Simulation summary

[r2SCAN meta-GGA] Sc-Nb-Pt compound ScNbPt6 in P4/mmm: modulus of the niobium nuclear quadrupole coupling e²Qq/h = 2.35 MHz, highest Nb NQR frequency = 0.391 MHz
[r2SCAN meta-GGA] Fe-Ru-Rh compound FeRuRh2 in P4/mmm: minimum iron–rhodium bond distance d_min = 2.62 Å, minimum ruthenium–rhodium bond distance d_min = 2.68 Å